Calculated properties

- a-In2O3, In atom (with a share of the trapped electrons; neighbours O at 2.09, 2.16, 2.24 and 2.26 Å; nearest metal In at 3.11 Å; 2.04 Å from the defect) at an O vacancy (charge 0; the missing O was bonded to 3 In; nearest metals In at 1.7 Å, In at 2.0 Å, In at 2.6 Å, In at 3.8 Å and In at 3.8 Å): r²SCAN ΔSCF (remark: not checked against measurements; a learned potential made the glass; it may ionize in a larger cell) In 3d XPS binding energy shift vs. the mean over In atoms in the defect-free film -0.29 eV
- amorphous In-Ga-Zn oxide (In:Ga:Zn = 10:1:1), In atom (neighbours O at 2.11, 2.21, 2.22, 2.34 and 2.46 Å; H at 1.84 Å; nearest metal In at 3.36 Å; 1.84 Å from the defect) at an O vacancy holding two H (charge 0; as two H on metals; the missing O was bonded to 3 In; nearest metals In at 1.7 Å, In at 2.3 Å, In at 2.3 Å, In at 3.1 Å and In at 3.6 Å): LAK ΔSCF on r²SCAN geometries (remark: not checked against measurements; a learned potential made the glass) In 3d XPS binding energy shift vs. the mean over In atoms in the defect-free film 0.33 eV